Cl18 Pb1 Si2 Zn3, nanosheet
functional: HSE06@PBE
computed band gap: 2.70 eV

NbSiAs, (100) film, about 10 Å thick, with N for the outermost As
functional: r2SCAN
computed band gap: 0.00 eV

CsSrBr3 (Pnma), (100) surface, 16.8 Å film
functional: PBE+D4
computed band gap: 4.16 eV

Mg1 S4 Se1 Zn4 (R3m)
functional: PBEsol+D3
computed band gap: 1.78 eV

YInZn2Si2N6 (P1)
functional: r2SCANh
computed band gap: 3.04 eV

As1 Ga2 P1 (C2/m), (100) surface plane, film 19.7 angstroms in thickness
functional: GLLB-SC
computed band gap: 0.49 eV
expt.: bulk GaP0.5As0.5 (alloy, F-43m): band gap = 2.05 eV

Ni1 Pt1 Se2 (R3m)
functional: PBE+D3(BJ)
computed band gap: 0.00 eV

molybdenum diselenide, nanosheet
functional: PBE
computed band gap: 1.65 eV

hexagonal close-packed lithium metal
functional: PBE
computed band gap: 0.00 eV
expt.: Li (phase not stated): band gap = 0 eV (a metal, no gap)

N6 Nb5 Ta1 (P-62m)
functional: PBE
computed band gap: 0.00 eV

C3 Hf1 Nb1 Ta1 (Imm2), (010) surface plane, film 9.0 angstroms in thickness
functional: r2SCAN+D3(BJ)
computed band gap: 0.00 eV

Hf3 S5 Se1, nanosheet
functional: r2SCAN
computed band gap: 1.41 eV

monoclinic sodium hydroxide, (010) surface plane, film 11.8 angstroms in thickness
functional: r2SCAN+D3(BJ)
computed band gap: 3.20 eV

beta-TaNO, (001) surface plane, film 7.7 angstroms in thickness
functional: HSE06@PBE
computed band gap: 3.16 eV
expt.: bulk TaNO (P21/c): band gap = 2.5 eV

As1 Ga1 In1 N1 (R3m), (11-20) surface plane, film 7.4 angstroms in thickness
functional: LDA
computed band gap: 0.21 eV

Ge1 O8 Si2 Sn1 (P1)
functional: HSE06
computed band gap: 4.84 eV

zinc-blende cadmium sulphide
functional: GLLB-SC
computed band gap: 2.44 eV
expt.: band gap = 2.42 eV (sphalerite, 298 K)

matlockite-type SrFBr (P4/nmm), (100) surface, 4.2 Å film
functional: PBE0@PBE
computed band gap: 6.64 eV

Au2O3 (Fdd2), (010) surface, 9.6 Å film
functional: HSE06@PBE
remark: doubtful: the step to a band edge, which was taken from another method's bands, may not hold here
computed band gap: 1.15 eV

Ca1 I1 Sb1 Sr1 (P4/mmm)
functional: r2SCAN+D3(BJ)
remark: doubtful: so small a gap may close between the k-points
computed band gap: 0.02 eV

Ge3 Si2 Sn1 (I-4m2)
functional: PBE0@PBE
computed band gap: 1.47 eV

TaRu3 (Pm-3m)
functional: PBE
computed band gap: 0.00 eV

HfTeSe (P3m1)
functional: PBE+D3(BJ)
computed band gap: 0.00 eV

Ga1 In1 O3 (R-3)
functional: WC
computed band gap: 1.30 eV
expt.: Ga1 In1 O3 (β-Ga2O3 type, C2/m): band gap = 3.3 eV (approximate)